First-principles data

| Compound | System | Theory | Remark | Result |
|---|---|---|---|---|
| breaking of the silicon-silicon bond in Si(SiH<sub>3</sub>)(OH)<sub>2</sub>-SiH<sub>3</sub> (a molecular model of silicon) by NH<sub>3</sub> under aqueous conditions | microsolvated by 3 extra waters, 1 mol/L etchant, associative route | LC-ωPBE-D3(BJ)/SMD//B3LYP-D4 | this method missed its lab check | free energy of the pre-reaction complex with respect to the isolated reactants at 25 °C 12.1 kJ mol⁻¹; first transition-state free energy referenced to the reactants at infinite separation (silicon–nitrogen bond formation, 25 °C) 52.4 kJ mol⁻¹; ΔG(INT1, adduct) at 25 °C relative to separated reactants 46.3 kJ mol⁻¹; G(TS2) − G(separated reactants) for the Si–Si bond-breaking step at 25 °C 103.9 kJ mol⁻¹; second-intermediate free energy referenced to the free reactants (bond broken, entering group bonded to the centre, 25 °C) 98.8 kJ mol⁻¹; Gibbs energy ΔG of transition state 3 (hydrogen transfer step) with respect to infinitely separated reactants at 25 °C 99.1 kJ mol⁻¹ |
| Si–C acid hydrolysis by H<sub>3</sub>O⁺(aq) in SiC or SiCO modeled as a Si(OH)<sub>3</sub>-CH<sub>2</sub>CH<sub>2</sub>SiH<sub>3</sub> cluster | with 3 extra water molecules treated explicitly, 1 mol L⁻¹ etchant, via a dissociative pathway | ωB97M-V/C-PCM//B3LYP-D4 | this method missed its lab check; probably too high, as the hydronium must stay beside the bond | free energy of the pre-reaction complex with respect to the isolated reactants at 25 °C 23.6 kJ mol⁻¹; Gibbs energy of the first transition state relative to the separated reactants (Si-C breaks and 2 H transfers, 25 °C) 191.9 kJ/mol; ΔG of INT relative to isolated reactants at 25 °C (bond broken, vacated site empty) 103.3 kJ mol⁻¹; relative free energy of the product complex (PC) at 25 °C, with the sum of the isolated reactants set to zero -46.5 kJ mol⁻¹ |
| aqueous cleavage of the Si-O bond of Si(OH)3-OH by HO2⁻ (keeping its O-O bond) | microsolvated by 3 extra waters, 1 mol/L etchant, associative route | PBE0-D3(BJ)/SMD//B3LYP-D4 | this method missed its lab check | free energy of the pre-reaction complex with respect to the isolated reactants at 25 °C -14.5 kJ mol⁻¹; first transition-state free energy referenced to the reactants at infinite separation (silicon–oxygen bond formation, 25 °C) 30.5 kJ mol⁻¹; G<sub>rel</sub> of the intermediate (adduct, 25 °C, separated reactants as reference) 13.6 kJ mol⁻¹; free energy of the second transition state (Si–O bond breaking and hydrogen transfer) with respect to the isolated reactants at 25 °C 48.3 kJ mol⁻¹; relative free energy of the product complex (PC) at 25 °C, with the sum of the isolated reactants set to zero -1.0 kJ mol⁻¹ |
| attack of NH<sub>3</sub>(aq) that breaks the Si–N bond of SiF<sub>3</sub>-NHSiH<sub>3</sub> (a cluster representing silicon nitride) | microsolvated by 3 extra waters, 1 mol/L etchant, associative route | PBE0-D3(BJ)/SMD//B3LYP-D4 | this method missed its lab check | free energy of the pre-reaction complex with respect to the isolated reactants at 25 °C 38.3 kJ mol⁻¹; ΔG(INT1, adduct) at 25 °C relative to separated reactants -34.4 kJ mol⁻¹; TS2 free energy referenced to the free reactants (H-transfer step, T = 25 °C) -0.9 kJ mol⁻¹; Gibbs free energy change from the separated reactants to the second intermediate, an adduct, at 25 °C -16.3 kJ mol⁻¹; ΔG(TS3, Si–N formation) vs. separated reactants at 25 °C 20.2 kJ mol⁻¹; G(INT3, adduct) − G(separated reactants) at 25 °C -32.6 kJ mol⁻¹ |
| the aqueous cleavage of the Si-O bond of Si(OH)3-OGa(OH)2(H2O) (a cluster model of a silicate of Ga) by OH⁻ | 3 further explicit waters, etchant at 1 mol/L, associative path | ωB97M-V/SMD//B3LYP-D4 | this method missed its lab check; includes the metal's uptake of water; the metal may hold too few waters; forms with a further bridge, which can be much lower, were left out | free energy of the pre-reaction complex with respect to the isolated reactants at 25 °C -70.8 kJ mol⁻¹; Gibbs activation energy ΔG‡ of TS1 measured from the separate reactants (2 H transfers with formation of the Si-O bond, 25 °C) 33.7 kJ mol⁻¹; G<sub>rel</sub> of the intermediate (adduct, 25 °C, separated reactants as reference) -23.1 kJ mol⁻¹; Gibbs free energy change ΔG on going from the separated reactants to the second TS (Si–O scission) at 25 °C -13.7 kJ mol⁻¹; relative free energy of the product complex (PC) at 25 °C, with the sum of the isolated reactants set to zero -56.0 kJ mol⁻¹ |
| the aqueous cleavage of the Si-N bond of SiH2(NH2)-NHSiH3 (a cluster model of hydrogen-rich nitride or polysilazane) by F⁻ | 3 further explicit waters, etchant at 1 mol/L, associative path | ωB97M-V/SMD//B3LYP-D4 | this method missed its lab check | free energy of the pre-reaction complex with respect to the isolated reactants at 25 °C 23.8 kJ mol⁻¹; first transition-state free energy referenced to the reactants at infinite separation (silicon–fluorine bond formation, 25 °C) 46.3 kJ mol⁻¹; ΔG(INT1, adduct) at 25 °C relative to separated reactants 33.5 kJ mol⁻¹; TS2 free energy referenced to the free reactants (H-transfer step, T = 25 °C) 47.2 kJ mol⁻¹; Gibbs free energy change from the separated reactants to the second intermediate, an adduct, at 25 °C 29.6 kJ mol⁻¹; ΔG(TS3, Si–O formation) vs. separated reactants at 25 °C 68.7 kJ mol⁻¹ |
| hydrolysis of the Si–H bond of the silicon cluster model Si(SiH<sub>3</sub>)<sub>2</sub>F-H in water | associative mechanism, in pure water, 3 extra water molecules treated explicitly | LC-ωPBE-D3(BJ)/SMD//B3LYP-D4 | this method missed its lab check | free energy of the pre-reaction complex with respect to the isolated reactants at 25 °C 17.1 kJ mol⁻¹; G<sub>rel</sub> of the intermediate (adduct, 25 °C, separated reactants as reference) 65.0 kJ mol⁻¹; Gibbs free energy ΔG at 25 °C of the second transition state, in which the Si–H bond breaks and hydrogen is transferred, referenced to infinitely separated reactants 73.9 kJ mol⁻¹; relative free energy of the product complex (PC) at 25 °C, with the sum of the isolated reactants set to zero -60.8 kJ mol⁻¹ |
| aqueous F⁻ attack on cluster-modeled low-k organosilicate (Si(CH<sub>3</sub>)(OH)<sub>2</sub>-OH) with Si-O bond rupture | microsolvated by 3 extra waters, 1 mol/L etchant, associative route | ωB97M-V/SMD//B3LYP-D4 | this method missed its lab check | free energy of the pre-reaction complex with respect to the isolated reactants at 25 °C 5.8 kJ mol⁻¹; first transition-state free energy referenced to the reactants at infinite separation (silicon–fluorine bond formation, 25 °C) 56.3 kJ mol⁻¹; G<sub>rel</sub> of the intermediate (adduct, 25 °C, separated reactants as reference) 42.7 kJ mol⁻¹; free energy of the second transition state (Si–O bond breaking and hydrogen transfer) with respect to the isolated reactants at 25 °C 84.0 kJ mol⁻¹; relative free energy of the product complex (PC) at 25 °C, with the sum of the isolated reactants set to zero 31.8 kJ mol⁻¹ |